{"formula": "CsAlF₄", "sg": "No. 125", "xc": "GGA-PBE", "ΔHf [eV/atom]": -3.32}
{"formula": "LiFeSi₂O₆", "sg": "No. 9", "xc": "r²SCAN+U", "ΔHf [eV/atom]": -2.56}
{"formula": "KMnTe2", "sg": "I-4m2", "xc": "r²SCANh", "ΔHf [eV/atom]": -0.78}
{"formula": "Ba₄Fe₃HfO₁₂", "sg": "No. 160", "xc": "r²SCAN", "ΔHf [eV/atom]": -2.59}
{"formula": "MgBeH₄", "sg": "No. 63", "xc": "r²SCAN", "ΔHf [eV/atom]": -0.17}
{"formula": "KNaSe", "sg": "No. 194", "xc": "r²SCAN+rVV10", "ΔHf [eV/atom]": -1.27}
{"formula": "KCo₂Te₂", "sg": "No. 139", "xc": "r²SCAN", "ΔHf [eV/atom]": -0.36}
{"formula": "BeSiP2", "sg": "I-42d", "xc": "r²SCAN+rVV10", "ΔHf [eV/atom]": -0.45}
{"formula": "LiCaAlF₆", "sg": "No. 149", "xc": "HSE06", "ΔHf [eV/atom]": -3.64}
{"formula": "NaTaS3", "sg": "C2/m", "xc": "r²SCAN", "ΔHf [eV/atom]": -1.20}
{"formula": "GdPt₃", "sg": "No. 221", "xc": "GGA-PBE", "ΔHf [eV/atom]": -0.94}
{"formula": "BaNi3As3", "sg": "Pm-3n", "xc": "GGA-PBE", "ΔHf [eV/atom]": -0.50}